Simulation summary

* rhombohedral Sb2Se2Te (R-3m, #166), free-standing 2D crystal, layer count 1: PBE+D4 ionisation energy 5.41 eV
* α-quartz BeF2, (0001) face, 10.6 Å thin film: r²SCAN surface energy per unit area 0.95 J/m2
* Cs2SiF6 (Fm-3m), (110) surface, 9.4 Å film: r2SCAN+rVV10 ionisation energy 8.26 eV
* rock salt OSr, Cl replacing O, on 1 of 16 sublattice sites: DFT-LDA unit-cell edge length a 5.103 angstrom, average bond length at the dopant site (6 nearest neighbors) 2.736 angstrom, per-atom volume change ΔV/V_0 2.623 %
* monoclinic tungsten carbide (W6C5) (C2/m, #12), (110) face, 8.7 Å thin film: DFT-LDA (remark: doubtful: it includes the strain energy of another functional's geometry) surface energy per unit area 2.65 J/m2
* orthorhombic Ge2O8SnTi (Cmmm, #65), neutral Ge monovacancy, 24-atom simulation cell: GGA-PBEsol mean outward NN displacement Δr around the defect 0.164 angstrom, max. displacement of host atoms 0.423 angstrom
* rhombohedral MoSTe (R3m, #160), free-standing 2D crystal, 3-layer: RPBE (remark: doubtful) work function Φ 3.23 eV
* trigonal AsIn3PSb (P3m1, #156), neutral antisite P on the As sublattice, 24-atom host supercell, chemical potentials taken from the elemental phases: PET-OMat-S (machine-learned potential) formation energy E_f 0.09 eV
* tetragonal copper cobalt tin sulfide (Cu2CoSnS4) (I-42m, #121), Cr replacing Co, on 1 of 4 sublattice sites: r2SCAN+rVV10 computed energy separation between the highest filled and lowest empty states 0.000 eV
* tetragonal lanthanum scandium silicide (LaScSi) (I4/mmm, #139), (100) face, 8.7 Å thin film: GGA-PBE work function Φ 2.97 eV
* rhombohedral indium aluminum oxide (InAl3O6) (R3, #146), neutral Al monovacancy (site 1 of 3), 40-atom host supercell, chemical potentials taken from the elemental phases: PET-OMat-S (machine-learned potential) formation energy E_f 11.24 eV
* tin hydride (Sn3H), free-standing 2D crystal: GGA-PBEsol (remark: doubtful) mean density of states in a window of roughly ±0.2 eV centred on E_F 0.016 states/eV per atom
* monoclinic Ru-Pt compound Ru5Pt3 (C2, #5): MACE-MPA-0 (machine-learned potential) shear modulus (VRH average) 148.3 GPa, Hill-averaged Young's modulus 384.2 GPa
* monoclinic tin germanide (Sn3Ge) (C2/c, #15): GGA-PBEsol heat of formation 0.05 eV atom⁻¹
* rhombohedral GeO3Si (R-3, #148), free-standing 2D crystal, layer count 1: DFT-LDA hole effective mass m_h* harmonically averaged over directions 1.614 m₀
* trigonal AlGaI6O18 (P3, #143): HSE06@PBE computed VBM–CBM gap 4.91 eV
* monoclinic hafnium zirconium tin oxide (Hf2ZrSnO8) (Cm, #8): r²SCAN heat of formation -3.25 eV atom⁻¹
* rock salt FNa, Li replacing Na, on 1 of 16 sublattice sites: GGA-PBEsol unit-cell edge length a 4.614 angstrom, average bond length at the dopant site (6 nearest neighbors) 2.198 angstrom, per-atom volume change ΔV/V_0 -2.060 %
* orthorhombic CN2Ta3 (Imm2, #44), Si replacing C (site 2 of 2), with 25% silicon: r²SCAN mean density of states in a window of roughly ±0.4 eV centred on E_F 0.398 states/eV per atom
* orthorhombic tantalum niobium oxide (Ta3NbO10) (Amm2, #38): HSE computed VBM–CBM gap 4.05 eV
* tetradymite-type Sb2SeTe2, neutral Te monovacancy, 35-atom host supercell, chemical potentials taken from the elemental phases: MACE-MPA-0+D3(BJ) (machine-learned potential) formation energy E_f 1.43 eV
* Ag2Sb2Te3Se (I4/mmm): GGA-PBEsol mean atomic volume 25.9 Å3/atom
* HfGeO4 (I41/a), (001) surface, 5.3 Å film: PBE0@PBE EA 3.24 eV
* trigonal Mo3S4Se4Ta (P3m1, #156): DFT-LDA (remark: doubtful: the average over energy may be far from the value at the Fermi level itself, and can even change the other way) mean density of states in a window of roughly ±0.4 eV centred on E_F 0.208 states/eV per atom